Calculated properties

| Formula | Symmetry | System | Method | Theoretical Eg [eV] |
|---|---|---|---|---|
| C20H20AsF6O4S12 | P-1 | at 2 GPa | PBEsol+D3 | 0.0 |